DFT results

At the DFT-LDA level, YPd2Al3 in P6/mmm (on the lattice of YCu2Al3) shows a calculated bandgap energy of 0.00 eV. According to DFT-LDA, MnO in P63mc (on the lattice of CdO) has a maximum site-projected spin moment of 4.443 μB. In experiments on unstrained MnO (Fm-3m), the ordered moment is 4.58 μB (for Mn). At the MS2 level, Si4C3Ge in P-43m shows a volume of 12.7 Å^3/atom. At the LAK level, LaAg2Zn in R-3m (in the SrAg2Zn lattice) shows a D(E) averaged from about 0.2 eV below to about 0.2 eV above E_F of 0.820 states/eV per atom and an average Fermi velocity of 4.163 10⁵ m/s.